First-principles data

adsorbate-free Cu(100) surface, ordered monolayer of the thiol C10H5F17S (R-SH → RS* + ½ H2, R = 1H,1H,2H,2H-perfluorodecyl) by r²SCAN+rVV10 on rev-vdW-DF2 geometries (remark: not checked against measurements; without the metal adatoms that real thiolates bind; a small difference, which magnifies errors) → reaction energy per added molecule (on going from 2.25 to 2.63 per nm², negative if favourable) -3.2 eV, reaction energy per added molecule (on going from 2.63 to 3.16 per nm², negative if favourable) -2.3 eV
methylated amorphous SiO2 with 2.8 × 10¹⁴ Si-CH3/cm² and 1.4 × 10¹⁴ OH/cm² (SiOCH model), inhibitor layer of tris(dimethylamino)(methyl)silane (bound by SiMe(NMe2)3 + H* → SiC5H15N2* + C2H7N), 1.45 nm² cell by rev-vdW-DF2//r²SCAN+rVV10 (remark: r2SCAN+rVV10 missed its lab check on layers' densities and losses; another form might fill its gaps; one patch of a glass that a learned potential made; the slab may have a lower form) → reaction energy per added molecule (from 0 to 0.7 per nm²) -1.09 eV, reaction energy per added molecule (from 0.7 to 1.4 per nm²) 0.30 eV